First-principles data

Calculations on tetragonal Nb4O5(201)/cubic Si(111) with r²SCAN+rVV10 with HSE06 band edges (remark: this method failed a lab check: a barrier's change between two metals on one substrate) yield an electron barrier of 0.58 eV and a hole barrier of 0.54 eV.